Simulation summary

[PBEsol] monoclinic ordered Sc0.5Ga0.125Al0.375N [Pm, no. 6]: calculated band gap = 0.58 eV
[PBEsol] trigonal Ge5Si7 [P3m1, no. 156], uniaxially strained by -1% along [1-100]: calculated band gap = 0.00 eV
[PBE] orthorhombic AlB5N3P3 [Amm2, no. 38]: calculated band gap = 0.00 eV
[PBE] orthorhombic Ba2TiSnO6 [Pmm2, no. 25], +1.2% (100) biaxial strain: calculated band gap = 1.50 eV
[PBE+D3] GaAl2NP2 [I-4m2]: calculated band gap = 0.38 eV
[r²SCAN+rVV10] monoclinic ordered Sn0.2Ge0.8Se0.2Te0.8 [Cm, no. 8], -1% (100) biaxial strain: calculated band gap = 0.49 eV
[r²SCAN+rVV10] Na2H2OTe [Pm]: calculated band gap = 1.77 eV
[LDA] trigonal ordered Hf0.5Zr0.5O2 [P-3m1, no. 164]: calculated band gap = 3.97 eV
[GW (G₀W₀@PBE)] LuNbP2I2 [Pm], +4.5% biaxial strain in the (100) plane (remark: doubtful): calculated band gap = 1.67 eV
[HSE06] trigonal Sc2Ge2Se5 [P-3m1, no. 164]: calculated band gap = 1.20 eV
[PBEsol] TaWMo2N2 [P21/m]: calculated band gap = 0.00 eV
[PBEsol] orthorhombic PbTiO2S [Pmm2, no. 25], at a pressure of 6 GPa: calculated band gap = 0.19 eV
[PBE] rhombohedral PbZnTe2 [R3m, no. 160]: calculated band gap = 0.46 eV
[HSE06] orthorhombic ZrPbSi2O8 [Pmmm, no. 47], at a pressure of 10 GPa: calculated band gap = 2.17 eV
[TPSS] cubic LiInIr4O8 [F-43m, no. 216], +2% (001) biaxial strain: calculated band gap = 0.00 eV
[PBEsol] orthorhombic Sr2ScTaO6 [Amm2, no. 38], +1.8% [001]/[100] shear strain (remark: doubtful: the cell may not be fully relaxed): calculated band gap = 1.38 eV